{"compound": "Mo(NMe2)4 adsorbed on Ru(0001), with a quarter layer of O in hcp hollows (2×2)", "system": "non-dissociative adsorption, θ = 0.99 nm⁻²", "method": "vdW-DF2", "remark": "partly dissociated, with a bond stretched by over 18%", "closest bonding distance of adsorbate Mo to surface Ru [Å]": 2.59}
{"compound": "polar orthorhombic (Pca21) ZrO2 with Sr on 3.12% of the cation sites and compensating vacancies on 1.56% of the O sites", "system": "film orientation (111), -3% biaxial strain, Zr31SrO63 simulation cell, one quasi-random structure", "method": "r2SCAN+rVV10", "density ρ [g cm⁻³]": 6.176, "effective IR-active phonon frequency [cm-1]": 312}
{"compound": "gaseous ScOF", "system": "name: fluorooxoscandium", "method": "ωB97M-V//ωB97X-D3(BJ)", "energy change on structural relaxation of the cation after vertical ionization [eV]": -0.70, "energy of the optimised anion relative to the vertically formed anion [eV]": -0.07}
{"compound": "zincblende InP", "system": "substitutional W impurity at the In site (W_{In}), defect charge +1, spin moment 2 μB, concentration 1·10²⁰ cm⁻³, neglecting scattering by free electrons and holes", "method": "r2SCAN + T-matrix and Boltzmann transport", "remark": "this method missed its lab check on dopants that give free carriers; the defect's scattering is probably a little low; leaves out scattering by the defect's spin or reorientation", "κL reduction at 300 K [%]": 46, "Δ(1/κ) at 300 K [m K/kW]": 13}
{"compound": "gaseous MoO(acac)⁺", "system": "triplet, cation of: (acetylacetonato)oxomolybdenum", "method": "PBE0-D3(BJ)//ωB97X-D3(BJ)", "remark": "the singlet is spin-contaminated, so the true gap may differ much", "triplet-to-singlet electronic energy change [eV]": 0.30}
{"compound": "Al(CH3CH(CH2)CH3)2I adsorbed on Al-terminated θ-CuAl2(001)", "method": "detailed balance with unit sticking on rev-vdW-DF2", "remark": "this method missed its lab check on binding energies", "log10 of the thermal desorption rate constant k_des in s⁻¹ at 200 °C": 0.7, "log10 of the thermal desorption rate constant k_des in s⁻¹ at 300 °C": 3.8, "log10 of the thermal desorption rate constant k_des in s⁻¹ at 400 °C": 5.9}
{"compound": "dissociative ionization of gas-phase GeCl2(NH2)2 by electron impact to give GeCl(NH2)2⁺ + Cl + 2e⁻", "method": "r2SCAN-D4//ωB97X-D3(BJ)", "remark": "not checked against measurements", "minimum energy thermochemically required for the reaction at 0 K [eV]": 10.97}
{"compound": "interstitial B at the Σ5 (210)[001] symmetric tilt grain boundary in CsCl-type RuAl", "system": "one solute atom per 1.19 nm²", "method": "r2SCAN meta-GGA", "remark": "not checked against measurements; the host has moments that may be an artifact", "Rice-Wang change in work of separation per solute atom, solute left in its as-cleaved position (negative if embrittling) [eV]": -0.19, "change in work of separation per unit area (solute left in its as-cleaved position) [J m-2]": -0.03, "free-surface segregation energy from an interstitial site in bulk RuAl (negative if bound), solute left where the cleavage finds it [eV]": -1.39}
{"compound": "SiF2I adsorbed on Si-terminated ZrSi2(021) (axes c < a < b)", "method": "rev-vdW-DF2", "shortest Si_ads–Si_surf distance [Å]": 2.30, "shortest interfacial I–Zr bond, adsorbate I to surface Zr [Å]": 3.32, "internal F-Si bond length of the adsorbate [Å]": 1.60, "internal Si-I bond length of the adsorbate [Å]": 2.50}
{"compound": "pristine NiSi(010) in the Pnma setting, where b is the smallest lattice parameter", "system": "MoOCl4 adsorbed, 1.13 nm² surface unit cell", "method": "RPBE//r2SCAN+rVV10", "remark": "not checked against measurements; the slab has a lower form", "molecular E_ads, negative for exothermic adsorption [eV]": -2.18}
{"compound": "Sn", "space_group": "I4_1/amd", "system": "shear displacement of 1/2[1-11] across the (110) slip plane", "method": "LDA on r2SCAN geometries", "remark": "not checked against measurements", "γus (normal relaxation only) [mJ/m²]": 597}
{"compound": "amorphous multicomponent oxide with In, Ga and Zn cations in a mole ratio of 2:2:1", "system": "O atom (bonded to 2 In and 1 Ga; 2.63 Å from the defect) at interstitial H (charge -1; as H on metal; nearest metals Zn at 1.6 Å, In at 1.9 Å, In at 3.0 Å, Zn at 3.3 Å and Zn at 3.3 Å)", "method": "r2SCAN meta-GGA", "remark": "such values missed their lab check; a learned potential made the glass; usually not the lowest form at this charge; includes a lasting rearrangement of the glass", "¹⁷O QCC (C_Q) [MHz]": 4.11, "η (EFG)": 0.11}